DFT results

rhombohedral TaWCN [No. 160], -3% uniaxial strain along [0001] by PBE => density of states N(E) averaged over approximately E_F ± 0.2 eV 0.338 states/eV per atom, mean Fermi speed 6.422 10⁵ m/s
InCu7O4 [C2/m], +1% uniaxial strain along [001] by HSE06+D4 => calculated band-gap energy 1.3 eV